Relaxed structures from a DFT study of a free-standing (100) film of 6 cation layers cut from polar orthorhombic (Pca21) HfO2; polar axis c, 1×2 cell, bare, doped with 1 N for O and 1 F for O per 51 Å² cell

They can include metastable forms, forms that only their symmetry keeps from distorting, and reference structures, such as a clean host or a free molecule. Many lattices were held, and may come from another functional. Learned potentials proposed many of the starting structures, and made any amorphous part.

A film (1 F, 24 Hf, 1 N and 46 O atoms), relaxed in r2SCAN+rVV10:
72
Lattice="5.0147 0 0 0 10.0762 0 0 0 29.3" pbc="T T F"
O 2.471 2.436 7.02
O 2.473 7.476 7.015
O 0.022 0.092 7.21
O 0.022 5.13 7.208
Hf 1.286 3.717 7.952
Hf 1.288 8.754 7.951
Hf 3.711 1.266 8.132
Hf 3.711 6.305 8.129
O 4.784 2.821 8.825
O 4.786 7.858 8.824
O 2.397 4.981 9.062
O 2.398 10.018 9.064
O 2.376 2.476 9.606
O 2.377 7.515 9.6
O 4.755 0.381 9.93
O 4.754 5.418 9.928
Hf 3.693 3.741 10.534
Hf 3.693 8.778 10.532
Hf 1.308 1.239 10.848
Hf 1.308 6.278 10.842
O 0.301 2.966 11.441
O 0.305 8.006 11.438
O 2.661 5.001 11.823
O 2.663 10.039 11.826
O 2.675 2.488 12.177
O 2.681 7.528 12.162
O 0.312 0.473 12.602
O 0.312 5.509 12.595
Hf 1.325 3.742 13.163
Hf 1.332 8.781 13.161
Hf 3.681 1.234 13.493
Hf 3.677 6.271 13.479
O 4.676 3.009 14.05
O 4.688 8.037 14.048
O 2.322 5.009 14.491
O 2.329 10.046 14.5
O 2.317 2.489 14.789
O 2.322 7.529 14.758
O 4.69 0.488 15.232
O 4.677 5.526 15.228
Hf 3.669 3.758 15.783
Hf 3.683 8.783 15.786
Hf 1.335 1.208 16.128
Hf 1.325 6.274 16.102
O 0.303 2.993 16.678
O 0.336 8.049 16.672
O 2.667 5.014 17.109
O 2.705 10.049 17.117
O 2.672 2.499 17.449
O 2.696 7.521 17.377
O 0.339 0.468 17.861
O 0.311 5.531 17.855
Hf 1.3 3.783 18.38
Hf 1.338 8.744 18.444
Hf 3.717 1.237 18.722
Hf 3.653 6.319 18.768
O 4.688 8.031 19.321
O 4.799 2.907 19.366
O 2.376 4.948 19.703
O 2.365 10.073 19.666
N 2.312 7.506 20.144
O 2.45 2.451 20.238
O 4.732 0.357 20.469
O 4.771 5.381 20.46
Hf 3.542 8.881 21.022
Hf 3.771 3.76 21.136
Hf 1.411 6.103 21.234
Hf 1.26 1.232 21.301
F 4.971 7.63 22.03
O 0.087 2.656 22.111
O 2.588 4.938 22.285
O 2.368 9.971 22.255

A film (1 F, 24 Hf, 1 N and 46 O atoms), relaxed in r2SCAN+rVV10:
72
Lattice="5.0147 0 0 0 10.0762 0 0 0 29.3" pbc="T T F"
O 2.472 2.443 7.003
O 2.469 7.479 7.02
O 0.019 0.094 7.195
O 0.02 5.135 7.203
Hf 1.288 3.721 7.942
Hf 1.281 8.761 7.947
Hf 3.71 1.271 8.116
Hf 3.711 6.308 8.128
O 4.788 2.821 8.815
O 4.784 7.862 8.824
O 2.399 4.984 9.053
O 2.397 10.025 9.05
O 2.378 2.482 9.586
O 2.374 7.52 9.612
O 4.756 0.38 9.912
O 4.756 5.422 9.922
Hf 3.691 3.746 10.524
Hf 3.691 8.787 10.529
Hf 1.306 1.247 10.826
Hf 1.3 6.284 10.848
O 0.303 2.969 11.429
O 0.288 8.004 11.446
O 2.658 5.009 11.816
O 2.657 10.046 11.809
O 2.681 2.498 12.146
O 2.662 7.533 12.195
O 0.308 0.468 12.575
O 0.3 5.51 12.596
Hf 1.337 3.752 13.153
Hf 1.313 8.786 13.164
Hf 3.677 1.238 13.458
Hf 3.677 6.276 13.499
O 4.703 2.989 14.043
O 4.678 8.041 14.066
O 2.331 5.014 14.496
O 2.326 10.052 14.469
O 2.338 2.501 14.734
O 2.31 7.533 14.834
O 4.682 0.465 15.194
O 4.699 5.527 15.224
Hf 3.694 3.755 15.782
Hf 3.668 8.797 15.787
Hf 1.32 1.251 16.051
Hf 1.313 6.249 16.17
O 0.344 2.997 16.649
O 0.259 8.004 16.738
O 2.687 5.01 17.114
O 2.644 10.062 17.077
O 2.714 2.48 17.344
O 2.659 7.55 17.551
O 0.289 0.491 17.781
O 0.279 5.425 17.841
Hf 1.369 3.701 18.429
Hf 1.267 8.885 18.395
Hf 3.625 1.235 18.721
Hf 3.705 6.232 18.778
O 4.702 2.941 19.305
O 0.136 7.636 19.524
O 2.313 5.036 19.657
O 2.509 9.871 19.668
N 2.318 2.411 20.086
O 4.917 0.2 20.3
O 2.711 7.42 20.401
O 4.687 5.308 20.532
Hf 3.707 3.634 20.991
Hf 1.129 6.464 21.143
Hf 3.754 8.915 21.231
Hf 1.295 1.195 21.303
O 4.954 2.512 22.043
F 2.295 5.005 22.183
O 0.122 7.788 22.187
O 2.573 0.015 22.297

A film (1 F, 24 Hf, 1 N and 46 O atoms), relaxed in r2SCAN+rVV10:
72
Lattice="5.0147 0 0 0 10.0762 0 0 0 29.3" pbc="T T F"
O 2.475 2.45 7.006
O 2.469 7.481 7.019
O 0.022 0.101 7.195
O 0.021 5.14 7.208
Hf 1.29 3.727 7.945
Hf 1.283 8.766 7.946
Hf 3.712 1.277 8.117
Hf 3.711 6.313 8.13
O 4.791 2.826 8.82
O 4.783 7.869 8.821
O 2.4 10.03 9.048
O 2.399 4.99 9.06
O 2.38 2.487 9.589
O 2.375 7.525 9.611
O 4.757 0.386 9.913
O 4.756 5.43 9.929
Hf 3.693 3.752 10.528
Hf 3.693 8.792 10.528
Hf 1.306 1.254 10.828
Hf 1.305 6.289 10.852
O 0.305 2.978 11.434
O 0.294 8.011 11.44
O 2.662 5.013 11.824
O 2.657 10.051 11.806
O 2.682 2.504 12.148
O 2.665 7.536 12.193
O 0.309 0.476 12.576
O 0.307 5.522 12.606
Hf 1.34 3.759 13.157
Hf 1.314 8.792 13.161
Hf 3.68 1.246 13.459
Hf 3.681 6.286 13.506
O 4.702 3.002 14.047
O 4.671 8.058 14.052
O 2.333 5.021 14.51
O 2.324 10.062 14.462
O 2.337 2.509 14.734
O 2.31 7.538 14.83
O 4.68 0.483 15.201
O 4.698 5.542 15.243
Hf 3.693 3.764 15.784
Hf 3.662 8.811 15.784
Hf 1.325 1.257 16.053
Hf 1.331 6.254 16.176
O 0.355 3.027 16.654
O 0.266 8.02 16.702
O 2.702 5.009 17.141
O 2.641 10.066 17.064
O 2.717 2.483 17.341
O 2.629 7.538 17.552
O 0.304 0.517 17.801
O 0.311 5.483 17.888
Hf 1.365 3.69 18.431
Hf 1.233 8.876 18.383
Hf 3.64 1.275 18.733
Hf 3.727 6.273 18.793
O 4.712 2.971 19.302
O 4.859 7.884 19.439
O 2.538 9.842 19.629
O 2.314 5.043 19.694
N 2.334 2.411 20.094
O 4.908 0.288 20.373
O 2.549 7.404 20.469
O 4.711 5.362 20.556
Hf 3.69 3.672 21.085
Hf 3.69 8.925 21.094
Hf 1.384 6.037 21.29
Hf 1.283 1.27 21.359
O 4.974 2.562 22.113
F 0.11 7.663 22.122
O 2.426 4.769 22.294
O 2.538 10.036 22.261

A film (1 F, 24 Hf, 1 N and 46 O atoms), relaxed in r2SCAN+rVV10:
72
Lattice="5.0147 0 0 0 10.0762 0 0 0 29.3" pbc="T T F"
O 2.477 2.433 6.991
O 2.478 7.474 7.001
O 0.028 0.09 7.188
O 0.028 5.131 7.19
Hf 1.293 3.713 7.928
Hf 1.291 8.753 7.933
Hf 3.715 1.265 8.106
Hf 3.717 6.302 8.113
O 4.788 2.82 8.8
O 4.791 7.858 8.807
O 2.403 4.977 9.04
O 2.402 10.018 9.043
O 2.377 2.476 9.572
O 2.382 7.512 9.588
O 4.758 0.381 9.908
O 4.758 5.42 9.913
Hf 3.693 3.738 10.509
Hf 3.7 8.777 10.514
Hf 1.316 1.239 10.819
Hf 1.309 6.28 10.831
O 0.307 2.965 11.414
O 0.311 8.011 11.422
O 2.663 5 11.807
O 2.669 10.038 11.804
O 2.688 2.489 12.128
O 2.684 7.527 12.161
O 0.323 0.476 12.578
O 0.311 5.514 12.583
Hf 1.332 3.737 13.133
Hf 1.338 8.789 13.141
Hf 3.687 1.238 13.46
Hf 3.68 6.261 13.478
O 4.674 3.012 14.026
O 4.694 8.043 14.032
O 2.312 5.01 14.484
O 2.337 10.05 14.48
O 2.297 2.49 14.698
O 2.326 7.539 14.77
O 4.682 0.511 15.221
O 4.668 5.543 15.223
Hf 3.693 8.807 15.744
Hf 3.663 3.711 15.77
Hf 1.373 1.27 16.113
Hf 1.315 6.272 16.077
O 0.357 3.053 16.653
O 0.298 8.03 16.672
O 2.692 5.045 17.087
O 2.663 9.996 17.113
N 2.754 2.483 17.384
O 2.657 7.516 17.453
O 0.298 0.448 17.826
O 0.33 5.514 17.837
Hf 1.469 3.774 18.298
Hf 1.285 8.775 18.395
Hf 3.615 1.14 18.647
Hf 3.711 6.27 18.713
F 4.865 2.837 19.298
O 4.748 7.936 19.371
O 2.428 4.979 19.681
O 2.323 10.016 19.676
O 2.472 2.456 20.199
O 2.386 7.498 20.217
O 4.801 5.283 20.438
O 4.749 0.328 20.46
Hf 3.688 8.84 21.138
Hf 3.623 3.864 21.209
Hf 1.294 1.194 21.282
Hf 1.244 6.269 21.312
O 0.034 2.667 21.97
O 4.996 7.64 22.074
O 2.435 5.018 22.309
O 2.439 9.995 22.259

A film (1 F, 24 Hf, 1 N and 46 O atoms), relaxed in r2SCAN+rVV10:
72
Lattice="5.0147 0 0 0 10.0762 0 0 0 29.4" pbc="T T F"
O 2.5 2.448 7.023
O 2.505 7.492 7.021
O 0.05 0.103 7.214
O 0.053 5.143 7.203
Hf 1.315 3.732 7.952
Hf 1.318 8.769 7.956
Hf 3.74 1.279 8.134
Hf 3.746 6.319 8.128
O 4.817 2.831 8.826
O 4.821 7.869 8.834
O 2.434 4.995 9.054
O 2.428 10.032 9.067
O 2.407 2.489 9.612
O 2.411 7.53 9.608
O 4.784 0.393 9.934
O 4.794 5.425 9.918
Hf 3.725 3.758 10.533
Hf 3.721 8.796 10.54
Hf 1.339 6.292 10.84
Hf 1.332 1.259 10.853
O 0.328 2.979 11.443
O 0.325 8.012 11.451
O 2.692 5.019 11.809
O 2.682 10.054 11.831
O 2.699 2.505 12.189
O 2.703 7.543 12.179
O 0.327 0.478 12.606
O 0.339 5.517 12.584
Hf 1.355 3.764 13.171
Hf 1.354 8.797 13.166
Hf 3.703 1.254 13.498
Hf 3.725 6.291 13.483
O 4.732 2.988 14.055
O 4.71 8.065 14.065
O 2.384 5.03 14.466
O 2.336 10.069 14.51
O 2.346 2.514 14.809
O 2.355 7.546 14.792
O 4.759 5.515 15.207
O 4.691 0.5 15.254
Hf 3.704 3.795 15.798
Hf 3.689 8.805 15.791
Hf 1.332 1.253 16.117
Hf 1.381 6.275 16.126
O 0.319 2.997 16.732
O 0.315 8.056 16.688
O 2.669 10.055 17.134
N 2.712 5.019 17.153
O 2.699 2.444 17.474
O 2.67 7.573 17.482
O 0.295 0.464 17.872
O 0.319 5.559 17.885
Hf 1.447 3.879 18.309
Hf 1.253 8.769 18.424
Hf 3.621 1.124 18.722
Hf 3.641 6.233 18.738
F 4.783 2.874 19.316
O 4.709 7.953 19.378
O 2.323 9.998 19.699
O 2.357 4.966 19.792
O 2.47 2.424 20.239
O 2.354 7.477 20.251
O 4.734 0.328 20.474
O 4.757 5.277 20.479
Hf 3.682 8.806 21.149
Hf 1.287 1.176 21.317
Hf 3.608 3.843 21.261
Hf 1.234 6.226 21.356
O 0.034 2.65 22.006
O 4.985 7.623 22.092
O 2.436 9.974 22.278
O 2.426 4.991 22.379

A film (1 F, 24 Hf, 1 N and 46 O atoms), relaxed in r2SCAN+rVV10:
72
Lattice="5.0147 0 0 0 10.0762 0 0 0 29.3" pbc="T T F"
O 2.482 2.438 7.005
O 2.479 7.474 6.994
O 0.031 0.095 7.196
O 0.03 5.129 7.19
Hf 1.295 3.718 7.936
Hf 1.296 8.753 7.933
Hf 3.72 1.267 8.118
Hf 3.719 6.306 8.108
O 4.797 2.82 8.812
O 4.789 7.862 8.805
O 2.407 4.982 9.044
O 2.406 10.018 9.045
O 2.388 2.477 9.594
O 2.377 7.518 9.575
O 4.761 0.385 9.92
O 4.762 5.421 9.907
Hf 3.707 3.742 10.517
Hf 3.691 8.781 10.514
Hf 1.311 1.248 10.836
Hf 1.318 6.279 10.821
O 0.32 2.979 11.426
O 0.301 8.002 11.42
O 2.673 5.005 11.8
O 2.662 10.042 11.814
O 2.681 7.531 12.131
O 2.696 2.494 12.168
O 0.31 0.48 12.587
O 0.326 5.514 12.58
Hf 1.353 3.757 13.146
Hf 1.321 8.779 13.137
Hf 3.679 1.222 13.487
Hf 3.694 6.286 13.457
O 4.72 2.992 14.045
O 4.659 8.065 14.031
O 2.357 5.016 14.471
O 2.302 10.053 14.491
O 2.285 7.533 14.699
O 2.346 2.507 14.778
O 4.664 0.508 15.235
O 4.693 5.551 15.215
Hf 3.729 3.774 15.744
Hf 3.627 8.754 15.784
Hf 1.306 1.247 16.076
Hf 1.376 6.318 16.114
O 0.309 8.076 16.65
O 0.346 3.015 16.695
O 2.683 0.03 17.096
O 2.662 4.962 17.084
O 2.734 2.506 17.448
N 2.698 7.531 17.405
O 0.318 0.491 17.839
O 0.305 5.48 17.828
Hf 1.427 3.838 18.345
Hf 1.336 8.764 18.351
Hf 3.637 1.128 18.669
Hf 3.71 6.341 18.713
F 4.795 2.878 19.28
O 4.883 7.879 19.44
O 2.446 4.999 19.676
O 2.369 9.999 19.674
O 2.437 2.472 20.161
O 2.489 7.484 20.281
O 4.769 0.342 20.424
O 4.848 5.242 20.473
Hf 3.623 3.872 21.207
Hf 3.74 8.842 21.162
Hf 1.31 1.194 21.276
Hf 1.253 6.3 21.322
O 0.021 2.637 21.956
O 0.025 7.669 22.131
O 2.436 5.023 22.306
O 2.478 10.017 22.255

A film (1 F, 24 Hf, 1 N and 46 O atoms), relaxed in r2SCAN+rVV10:
72
Lattice="5.0147 0 0 0 10.0762 0 0 0 29.4" pbc="T T F"
O 2.635 1.617 6.984
O 2.637 6.657 6.983
O 0.162 4.333 7.218
O 0.159 9.367 7.214
Hf 1.384 2.854 7.893
Hf 1.383 7.891 7.892
Hf 3.855 0.477 8.13
Hf 3.855 5.518 8.131
O 2.623 4.076 8.748
O 2.619 9.116 8.75
O 4.948 2.02 9.054
O 4.948 7.059 9.057
O 2.423 1.664 9.596
O 2.422 6.703 9.592
O 4.757 4.684 9.969
O 4.759 9.72 9.962
Hf 3.548 3.125 10.502
Hf 3.543 8.165 10.501
Hf 1.027 0.87 10.88
Hf 1.029 5.909 10.882
O 2.266 4.376 11.394
O 2.269 9.419 11.401
O 4.994 2.428 11.823
O 4.989 7.466 11.829
O 2.507 1.992 12.212
O 2.51 7.03 12.196
O 0.179 0.033 12.663
O 0.204 5.088 12.682
Hf 1.435 3.521 13.152
Hf 1.422 8.549 13.153
Hf 3.919 1.268 13.573
Hf 3.926 6.342 13.574
O 2.707 4.779 14.064
O 2.656 9.836 14.078
O 4.978 2.858 14.508
O 4.97 7.908 14.535
O 2.429 7.429 14.804
O 2.453 2.407 14.858
O 4.752 0.481 15.355
O 4.743 5.52 15.368
Hf 3.623 3.886 15.77
Hf 3.474 8.966 15.864
Hf 1.037 1.696 16.248
Hf 0.995 6.907 16.241
F 2.232 5.199 16.637
O 2.339 0.269 16.784
O 0.003 3.271 17.15
O 4.975 8.38 17.166
O 2.519 2.937 17.549
N 2.486 7.831 17.492
O 0.211 0.891 18.018
O 0.226 5.917 17.962
Hf 1.446 9.35 18.507
Hf 1.339 4.338 18.585
Hf 3.877 2.054 18.886
Hf 3.888 7.155 18.856
O 2.736 5.53 19.354
O 2.677 0.551 19.47
O 4.975 3.536 19.793
O 0.022 8.592 19.8
O 2.446 3.205 20.349
O 2.512 8.227 20.335
O 4.856 6.142 20.627
O 4.81 1.143 20.666
Hf 3.59 4.735 21.248
Hf 3.591 9.766 21.276
Hf 1.047 2.335 21.536
Hf 1.036 7.404 21.481
O 2.279 5.931 22.144
O 2.267 0.866 22.212
O 4.799 3.593 22.406
O 4.804 8.623 22.417

A film (1 F, 24 Hf, 1 N and 46 O atoms), relaxed in r2SCAN+rVV10:
72
Lattice="5.0147 0 0 0 10.0762 0 0 0 29.3" pbc="T T F"
O 2.533 2.414 7.013
O 2.505 7.435 7.031
O 0.069 0.066 7.22
O 0.066 5.094 7.229
Hf 1.345 3.681 7.96
Hf 1.321 8.716 7.964
Hf 3.75 1.235 8.137
Hf 3.753 6.271 8.144
O 4.847 2.778 8.847
O 4.801 7.845 8.835
O 2.453 4.941 9.074
O 2.438 9.983 9.064
O 2.424 2.443 9.591
O 2.391 7.484 9.619
O 4.784 0.355 9.944
O 4.801 5.402 9.938
Hf 3.763 3.702 10.524
Hf 3.704 8.756 10.539
Hf 1.322 1.234 10.853
Hf 1.335 6.252 10.884
O 0.407 2.986 11.464
O 0.302 7.974 11.458
O 2.732 4.98 11.837
O 2.675 10.024 11.843
O 2.83 2.479 12.107
O 2.685 7.519 12.189
O 0.34 0.495 12.613
O 0.362 5.495 12.626
Hf 1.53 3.735 13.143
Hf 1.319 8.77 13.17
Hf 3.6 1.151 13.511
Hf 3.739 6.293 13.505
F 4.749 3.042 14.002
O 4.697 8.048 14.086
O 2.361 5.068 14.488
O 2.317 9.986 14.51
N 2.375 2.498 14.724
O 2.343 7.535 14.817
O 4.689 0.503 15.206
O 4.704 5.484 15.222
Hf 3.66 8.818 15.833
Hf 3.579 3.785 15.86
Hf 1.338 1.284 16.087
Hf 1.293 6.299 16.117
O 0.248 2.998 16.66
O 0.289 8.038 16.699
O 2.656 0.013 17.114
O 2.606 5.041 17.122
O 2.603 2.523 17.501
O 2.639 7.557 17.49
O 0.259 0.457 17.848
O 0.235 5.502 17.842
Hf 1.232 3.79 18.447
Hf 1.265 8.838 18.447
Hf 3.657 1.234 18.758
Hf 3.651 6.287 18.784
O 4.706 2.913 19.366
O 4.747 7.939 19.383
O 2.331 5.001 19.686
O 2.359 10.034 19.695
O 2.361 2.463 20.255
O 2.39 7.498 20.263
O 4.765 0.31 20.466
O 4.747 5.345 20.472
Hf 3.67 3.79 21.17
Hf 3.688 8.836 21.177
Hf 1.25 6.244 21.35
Hf 1.254 1.206 21.36
O 4.996 2.617 22.092
O 5.012 7.66 22.101
O 2.432 4.96 22.281
O 2.449 10.003 22.287

A film (1 F, 24 Hf, 1 N and 46 O atoms), relaxed in r2SCAN+rVV10:
72
Lattice="5.0147 0 0 0 10.0762 0 0 0 29.3" pbc="T T F"
O 2.542 2.469 7.009
O 2.504 7.492 7.037
O 0.074 0.112 7.247
O 0.053 5.156 7.212
Hf 1.339 3.753 7.931
Hf 1.328 8.761 7.99
Hf 3.763 1.298 8.139
Hf 3.75 6.328 8.15
O 4.876 2.823 8.835
O 4.801 7.895 8.853
O 2.431 5.009 9.062
O 2.423 10.068 9.08
O 2.45 2.518 9.57
O 2.391 7.55 9.622
O 4.791 5.441 9.934
O 4.765 0.418 10.009
Hf 3.746 3.77 10.564
Hf 3.703 8.803 10.576
Hf 1.392 1.307 10.771
Hf 1.332 6.296 10.879
O 0.333 2.946 11.452
O 0.33 8.056 11.467
O 2.691 5.011 11.83
O 2.595 10.044 11.854
O 2.697 2.497 12.113
O 2.712 7.523 12.185
F 0.289 0.497 12.628
O 0.336 5.546 12.596
Hf 1.361 3.741 13.216
Hf 1.387 8.706 13.228
Hf 3.717 6.268 13.526
Hf 3.527 1.352 13.629
O 4.661 3.068 14.04
O 4.687 8.068 14.056
O 2.309 5.077 14.5
O 2.268 10.023 14.516
N 2.275 2.512 14.782
O 2.333 7.546 14.795
O 4.667 0.496 15.194
O 4.679 5.549 15.242
Hf 3.617 3.769 15.807
Hf 3.669 8.831 15.828
Hf 1.29 1.277 16.142
Hf 1.31 6.285 16.147
O 0.216 2.985 16.741
O 0.298 8.05 16.685
O 2.643 0.001 17.116
O 2.637 5.029 17.13
O 2.583 2.504 17.527
O 2.643 7.547 17.472
O 0.235 0.433 17.861
O 0.266 5.516 17.853
Hf 1.244 3.786 18.47
Hf 1.273 8.822 18.453
Hf 3.652 1.244 18.776
Hf 3.655 6.276 18.775
O 4.721 2.903 19.405
O 4.732 7.945 19.372
O 2.343 5.005 19.702
O 2.341 10.047 19.696
O 2.372 7.509 20.238
O 2.367 2.471 20.281
O 4.75 0.314 20.486
O 4.757 5.343 20.471
Hf 3.678 3.796 21.19
Hf 3.678 8.836 21.174
Hf 1.253 6.25 21.348
Hf 1.246 1.21 21.37
O 4.999 2.622 22.12
O 5.002 7.659 22.093
O 2.44 4.981 22.291
O 2.434 9.994 22.288

A film (1 F, 24 Hf, 1 N and 46 O atoms), relaxed in r2SCAN+rVV10:
72
Lattice="5.0147 0 0 0 10.0762 0 0 0 29.3" pbc="T T F"
O 2.532 2.472 7.009
O 2.539 7.479 7.027
O 0.071 0.114 7.181
O 0.085 5.147 7.257
Hf 1.339 8.784 7.921
Hf 1.354 3.724 7.985
Hf 3.765 1.29 8.117
Hf 3.776 6.326 8.157
O 4.836 2.838 8.845
O 4.869 7.87 8.823
O 2.454 10.038 9.022
O 2.437 5.021 9.107
O 2.423 2.5 9.582
O 2.451 7.55 9.605
O 4.808 0.391 9.902
O 4.791 5.449 10.014
Hf 3.749 8.829 10.547
Hf 3.734 3.738 10.573
Hf 1.342 1.273 10.848
Hf 1.412 6.321 10.798
O 0.297 7.956 11.445
O 0.38 3.018 11.454
O 2.662 10.034 11.798
O 2.669 5.011 11.884
O 2.77 2.467 12.112
O 2.639 7.533 12.196
O 0.327 0.491 12.566
F 0.304 5.538 12.632
Hf 1.299 8.825 13.175
Hf 1.444 3.608 13.267
Hf 3.673 1.251 13.559
Hf 3.575 6.313 13.58
O 4.699 3.051 14.037
O 4.689 8.014 14.053
O 2.235 5.052 14.51
O 2.367 9.984 14.49
N 2.342 2.463 14.775
O 2.331 7.511 14.818
O 4.739 0.43 15.205
O 4.645 5.534 15.205
Hf 3.647 3.731 15.808
Hf 3.678 8.799 15.826
Hf 1.345 1.246 16.127
Hf 1.284 6.25 16.157
O 0.25 2.949 16.725
O 0.295 8.009 16.701
O 2.634 4.995 17.118
O 2.672 10.043 17.117
O 2.619 2.472 17.524
O 2.636 7.511 17.484
O 0.252 5.46 17.841
O 0.27 0.412 17.865
Hf 1.267 3.744 18.461
Hf 1.282 8.795 18.462
Hf 3.681 1.208 18.776
Hf 3.657 6.245 18.774
O 4.742 2.871 19.402
O 4.747 7.905 19.377
O 2.345 4.976 19.696
O 2.37 10.011 19.699
O 2.388 7.476 20.25
O 2.385 2.439 20.273
O 4.778 0.274 20.485
O 4.761 5.315 20.471
Hf 3.693 3.764 21.187
Hf 3.694 8.804 21.179
Hf 1.262 6.217 21.349
Hf 1.266 1.181 21.369
O 5.014 2.59 22.115
O 0.003 7.627 22.1
O 2.449 4.942 22.286
O 2.456 9.971 22.291

A film (1 F, 24 Hf, 1 N and 46 O atoms), relaxed in r2SCAN+rVV10:
72
Lattice="5.0147 0 0 0 10.0762 0 0 0 29.4" pbc="T T F"
O 4.815 1.059 6.979
O 4.821 6.113 6.976
O 2.275 3.385 7.204
O 2.278 8.425 7.222
Hf 1.06 4.871 7.876
Hf 1.055 9.905 7.893
Hf 3.596 2.202 8.12
Hf 3.603 7.242 8.131
O 4.83 3.649 8.724
O 4.834 8.685 8.757
O 2.51 0.657 9.049
O 2.508 5.702 9.035
O 0.019 1.024 9.595
O 0.021 6.059 9.591
O 2.702 3.032 9.956
O 2.705 8.073 9.984
Hf 3.92 4.584 10.485
Hf 3.905 9.645 10.502
Hf 1.404 1.83 10.883
Hf 1.402 6.862 10.881
O 0.184 3.355 11.379
O 0.168 8.394 11.402
O 2.458 0.261 11.83
O 2.479 5.31 11.799
O 4.945 0.702 12.221
O 4.958 5.73 12.205
O 2.239 2.655 12.676
O 2.185 7.659 12.728
Hf 1.05 4.245 13.202
Hf 0.998 9.246 13.169
Hf 3.537 6.388 13.512
Hf 3.525 1.42 13.554
O 4.745 2.987 14.05
O 4.651 8.05 14.07
O 2.463 9.939 14.525
N 2.42 5 14.596
O 5.009 0.351 14.886
O 4.936 5.413 14.879
O 2.717 2.231 15.355
F 2.591 7.431 15.38
Hf 3.854 3.861 15.784
Hf 3.969 8.958 15.85
Hf 1.368 5.931 16.247
Hf 1.418 1.043 16.251
O 0.185 2.59 16.724
O 0.184 7.61 16.67
O 2.491 9.558 17.179
O 2.482 4.47 17.258
O 4.967 4.966 17.557
O 4.967 9.98 17.567
O 2.276 6.897 17.938
O 2.216 1.838 18.047
Hf 0.981 3.375 18.524
Hf 1.014 8.395 18.481
Hf 3.512 0.59 18.912
Hf 3.502 5.627 18.897
O 4.713 2.151 19.444
O 4.729 7.195 19.404
O 2.378 4.17 19.827
O 2.377 9.203 19.794
O 4.906 4.53 20.334
O 4.902 9.571 20.348
O 2.575 6.589 20.619
O 2.594 1.532 20.674
Hf 3.818 2.986 21.276
Hf 3.817 8.023 21.251
Hf 1.341 0.315 21.511
Hf 1.354 5.356 21.496
O 0.131 1.805 22.189
O 0.121 6.835 22.161
O 2.609 4.139 22.424
O 2.596 9.146 22.408
